Simulation summary

Formula & Space group & Functional & Remark & Result \\
\hline
La4Hf3ZrO14 & R-3m & PBE & - & hole mass (harmonic mean over directions) 0.765 m_e; shear modulus (Hill average) 86.37 GPa; Young's modulus (Hill average) 219.6 GPa; highest zone-centre vibration of the computed cell 726.8 cm⁻¹; energy of mixing from La2Zr2O7 and La2Hf2O7 in the Fd-3m structure 0.114 meV/atom; Poisson's ratio (Hill average) 0.271 \\
ordered Mg0.25Cd0.75O & Cmc21, no. 36 & PBEsol & - & hole mass (harmonic mean over directions) 0.346 m_e \\
TiSn3O8 & P3m1 & PBEsol & doubtful & hole mass (harmonic mean over directions) 4.129 m_e \\
NbV3O10 & Amm2, no. 38 & WC & doubtful & hole mass (harmonic mean over directions) 1.799 m_e \\
ordered W0.5Mo0.5SeTe & Pm, no. 6 & GLLB-SC & - & hole mass (harmonic mean over directions) 1.205 m_e \\
ordered MgSi0.5Ge0.5N2 & Pc, no. 7 & mBJ & - & hole mass (harmonic mean over directions) 2.071 m_e \\
In3Al3SbAs4P & Cm, no. 8 & BLYP & - & hole mass (harmonic mean over directions) 0.180 m_e \\
ordered NaAl0.5Ga0.5Si2O6 & C2, no. 5 & r2SCAN+rVV10 & - & hole mass (harmonic mean over directions) 4.840 m_e \\
ordered W0.25Mo0.75S2 & Pmm2, no. 25 & LDA & - & hole mass (harmonic mean over directions) 0.733 m_e \\
YSi2TaO8 & I-4, no. 82 & vdW-DF-C09 & - & hole mass (harmonic mean over directions) 1.502 m_e \\
InYN2 & P3m1, no. 156 & PBEsol & - & hole mass (harmonic mean over directions) 2.470 m_e \\
GaInAlScO6 & R3, no. 146 & PBE & doubtful & hole mass (harmonic mean over directions) 3.023 m_e \\